Calculated properties

| crystal | space group | system | theory | remark | result |
|---|---|---|---|---|---|
| hydroxylated α-Al2O3 (0001) facet with bridge-bonded OH at a surface concentration of 15.3/nm² | - | C atom (in a molecule with no bond to the surface; bonded to 2 C; one of 2 alike) of intact adsorbed 3-hexyne, adsorbed at a surface density of 0.73 × 10¹⁴ per cm² | HSE06 ΔSCF on r2SCAN+rVV10 geometries | not checked against measurements | core-level C 1s binding-energy shift (relative to C bonded to 2 C in gaseous hexyne) -0.69 eV |
| Co(iPr-amd)2 adsorbed on Co/Si-terminated CoSi(100) precovered with 10.2 H per nm² | - | 1.56 nm² cell, iPr-amd: N,N'-diisopropylacetamidinate | rev-vdW-DF2 | close to its periodic image, so may depend on the cell's size | q_Bader(ads) -1.15 e; Δφ on adsorption -1.66 eV; highest harmonic vibrational frequency of the adsorbate 3125 1/cm |
| Br-covered 4H-SiC(11-20) (bare starting surface, 1.9 Br nm⁻²) | - | reaction 1/2 Br2(g) → Br(surface), surface area of 1.07 nm² per cell | rev-vdW-DF2//r2SCAN+rVV10 | r2SCAN+rVV10 missed its lab check on metals | mean ΔE_rxn from zero up to this coverage -1.83 eV |
| B2Ti | P6/mmm | interstitial N diffusion | r2SCAN meta-GGA | not checked against measurements; one hop wasn't confirmed by a DFT saddle, so a barrier may be higher; reaching this path from the most stable site may cost more | migration barrier for 3D diffusion without ZPE correction 0.42 eV; Em (3D diffusion, with ZPE) 0.39 eV |
| RuCl4 + AlI3 → RuCl3I + AlClI2 (gas-phase ligand exchange) | - | - | PBE0-D3(BJ)//ωB97X-D3(BJ) | not checked against measurements; a ground state's spin is unsure | 298 K reaction enthalpy -47.3 kJ/mol |
| a-Si3N4 surface at coverages of 4.3 nm⁻² for NH2 and 4.3 nm⁻² for NH | - | etch step (*N)Si(OH)3 + H2O(g) → *NH + Si(OH)4(g) (H2O breaking the last Si-N back bond, with a neighbouring group of the surface as the proton's relay; once the site has reacted with 2 H2O), initial d(Si-O) = 1.62, 1.64, 1.64 Å and d(Si-N) = 1.75 Å at the reacting Si, 1.75 Å bond broken, cell area 1.16 nm² | rev-vdW-DF2//r2SCAN+rVV10 | r2SCAN+rVV10 missed its lab check on barriers; its edge-sharing tetrahedra may be unusually reactive; one patch of a glass that a learned potential made; one site of one small amorphous model; the surface is metastable, as it has a lower form | barrier height ΔE‡ above the adsorbed pre-reaction complex 1.31 eV; E(TS) − E(separated reactants) 0.76 eV; Ea,rev (from adsorbed products) 1.60 eV; max(E_later − E_earlier) over all pairs of states on the reaction pathway, desorption included 1.31 eV |
| a single W adatom on Au(111) under 1.5% of biaxial tension | - | - | transition-state theory on RPBE with r2SCAN+rVV10's prefactor | not checked against measurements; the adatom is metastable, as it's lower once it enters or rearranges the surface; the prefactor is assumed, and may be tenfold off | adatom-surface atom exchange rate per path at 25 °C 1.1e+11 s⁻¹ |
| H_i in a-In-Ga-Zn-O (In:Ga:Zn = 3:1:2) | - | simulation cell of 168 atoms, sample ID 5 | HISS + transition-state theory with r2SCAN prefactors | a learned potential made the glass; the activation energy is too high, to judge by measurements | log10 of the defect diffusion coefficient in cm²/s for charge state +1 at 100 °C -17.9 |